{"compound": "RuTi", "space_group": "Pm-3m", "system": "La_{Ti} center, chemical-potential range limited by precipitation of the pure elements or by vacancies forming spontaneously, without other compounds as competing phases", "method": "PBEsol on r2SCAN geometries", "remark": "not checked against measurements", "La impurity formation energy in the Ru-rich limit, referenced to bulk La [eV]": 2.13, "La impurity formation energy in the Ti-rich limit, referenced to bulk La [eV]": 3.64}
{"compound": "H-terminated Si(111) (apart from the reaction site)", "system": "band of the antisymmetric Si-H stretch of SiH2 bonded to two Si (one mode per cell) at the reacting site after the step Si2H6(g) → Si2H5* + H* (at two neighbouring top atoms (bare Si and bare Si)), lateral cell size 1.2 nm²", "method": "rev-vdW-DF2", "remark": "not checked against measurements; the product may have lower forms", "IR intensity per cell with the field normal to the surface [km/mol]": 0.0}
{"compound": "amorphous phase of La2Si2O7", "system": "reaction La-O + HBr → La-Br + H-O of one molecule with one La-O bond, for one 2.4 Å bond chosen for a low-energy transition state, attacked La bonded to 9 O, leaving O bonded to 1 Si and 2 La at 103° and 134° to that bond", "method": "r2SCAN+rVV10", "remark": "a learned potential made the glass; the molecule falls apart with no barrier; the attacked bond doesn't fully break", "theoretical Γ-point electronic gap of the cell in the reaction's final state [eV]": 4.68}
{"compound": "α-cristobalite SiO2(101) slab bearing 4.9 single silanols (≡Si-OH) per square nanometer of surface", "system": "band of the C-O stretch of O bonded to C and Hf (mixed with the Hf-O stretch of O bonded to C and Hf; one mode per cell) at the reacting site after the step O-HfCl3* + tBuOH → O-HfCl2(OtBu)* + HCl (earlier: HfCl4 binds at O-H and loses Cl as HCl), lateral cell size 1.6 nm²", "method": "GGA-PBEsol", "remark": "not checked against measurements; the product may have lower forms; rough, from few k-points", "integrated IR absorption intensity per cell, summed over both in-plane polarisations [km/mol]": 350}
{"compound": "monoclinic ZrO2", "space_group": "P21/c", "system": "S on O's site, charge +3, spin 1/2, on the O site with 3 Zr at a mean 2.09 Å, about C1 symmetry, nucleus: Zr with 7 O at 2.02 to 2.38 Å, 3.46 Å from the atom with the most spin", "method": "r2SCAN on HSE06 geometries", "remark": "this charge is never the stable one; the isotropic part is numerically unsure by about 3 MHz; the isotropic part lacks core polarization; in a test radical the isotropic part was over 25% off the all-electron value", "a_iso(⁹¹Zr) [MHz]": -5.74}
{"compound": "aqueous cleavage of the Si-O bond of SiF3-OAl(OH)3⁻ (a cluster model of a silicate of Al) by water (helped by H3PO4)", "system": "extra explicit waters: 3, etchant: 1 M, mechanism: associative", "method": "r2SCAN-D4/SMD//B3LYP-D4", "remark": "this method missed its lab check; in ωB97M-V/SMD it lies below a neighboring minimum, so is no barrier from that side; includes the metal's uptake of water; the metal may hold too few waters; forms with a further bridge, which can be much lower, were left out", "fourth transition-state free energy with respect to infinitely separated reactants (hydrogen transfer, 25 °C) [kJ/mol]": -19.4}
{"compound": "SiHCl3 adsorbed on Si-terminated tetragonal MoSi2(112) precovered with 3.6 (Cp) per nm²", "system": "simulation cell of 1.65 nm² in the surface plane", "method": "RPBE//rev-vdW-DF2", "remark": "the same calculation in rev-vdW-DF2 missed its lab check on clean surfaces; the search may have missed a lower arrangement of the layer; the clean surface's cell may differ in width", "E_ads − E_ads(clean surface), positive if weaker [eV]": 0.05}
{"compound": "luzonite-type Ga0.75Al0.25As", "system": "Ca_{Al} center, atomically ordered alloy", "method": "HSE", "remark": "not converged with the cell's size; not checked against measurements", "acceptor ionization energy (−1/0) [eV]": 0.20, "(−1/0) charge transition level below the CBM [eV]": 1.47}